{"formula": "HfSeTe", "sg": "P3m1, no. 156", "case": "isolated sheet, 2-layer", "xc": "LDA+SOC", "remark": "doubtful", "WF [eV]": 4.98}
{"formula": "HgSiCSe", "case": "neutral Si vacancy defect (VSi) in a sheet, +1.5% in-plane biaxial strain, 36-atom supercell", "xc": "revPBE+D3(BJ)", "remark": "doubtful", "WF [eV]": 4.36}
{"formula": "W2Mo5", "case": "(0001) surface slab, ~13 Å thick ({111} of the parent cubic lattice), outermost Mo replaced by Nb", "xc": "GGA-PBEsol", "WF [eV]": 3.55}
{"formula": "Fe2Ni(110) surface", "sg": "I4/mmm, no. 139", "case": "slab thickness = 5.2 Å", "xc": "GGA-PBEsol", "WF [eV]": 4.61}
{"formula": "CuSe", "sg": "P4/nmm", "case": "sheet, 2 layers", "xc": "PBEsol+D3(BJ)+SOC", "WF [eV]": 5.51}
{"formula": "IrPd(110) surface", "sg": "P4/mmm, no. 123", "case": "slab thickness = 9.7 Å", "xc": "GGA-PBE", "WF [eV]": 5.24}
{"formula": "PdAuAl4", "sg": "R-3m", "case": "(11-20) surface, 8.5 Å film", "xc": "DFT-LDA", "WF [eV]": 4.67}
{"formula": "TaGa3", "case": "(100) surface slab, ca. 10 Å thick, outermost gallium exchanged for cadmium", "xc": "optB86b-vdW", "WF [eV]": 4.54}
{"formula": "β-cobalt(110) surface", "case": "slab thickness = 8.6 Å", "xc": "WC", "WF [eV]": 4.55, "expt.": "Co (fcc, Fm-3m): work function = 5 eV"}
{"formula": "Hf2TiSe3Te3", "sg": "Cm, no. 8", "case": "isolated sheet, number of layers: 1", "xc": "PBE+D3(BJ)", "WF [eV]": 4.89}
{"formula": "tungsten phosphide (WP)", "sg": "P6_3mc, no. 186", "case": "(10-10) facet, slab thickness = 10.4 Å", "xc": "WC", "WF [eV]": 4.84}
{"formula": "SnBi", "case": "(001) surface slab, roughly 10 angstroms thick", "xc": "PBE+D3(BJ)", "WF [eV]": 3.98}